crystal & theory & remark & result \\
\hline
gas-phase reaction TiCp(NMe2)3 → TiCpH(NMe2)2 + MeN=CH2 & r2SCAN-D4//PBE0-D3(BJ) & not checked against measurements & ΔH‡_298K for a single step 205.4 kJ mol⁻¹ \\
vapor-phase conversion of TiBr4 to Ti((CH3)3CNH)Br3 by protonolysis with (CH3)3CNH2 (byproduct HBr) & r2SCAN-D4//ωB97X-D3(BJ) & the same calculation in ωB97M-V missed its lab check on activation energies; the saddle lies below the separated products & ΔH‡(298 K) relative to separated reactants on the singlet surface 39.6 kJ mol⁻¹ \\
gas-phase ligand exchange RhCp(CO)2 + AlH3 → RhH(CO)2 + AlH2Cp & PW6B95-D3(BJ)//ωB97X-D3(BJ) & not checked against measurements; the saddle lies below the separated products; part of the path wasn't followed, so the barrier may be higher & ΔH‡(298 K) relative to separated reactants on the singlet surface 1.1 kJ mol⁻¹ \\
ligand redistribution Nb(CH3O)5(g) + Si2H6(g) → NbH(CH3O)4(g) + CH3OSiH2SiH3(g) & ωB97M-V//ωB97X-D3(BJ) & not checked against measurements; the saddle lies below the separated products & ΔH‡(298 K) relative to separated reactants on the singlet surface 23.4 kJ mol⁻¹ \\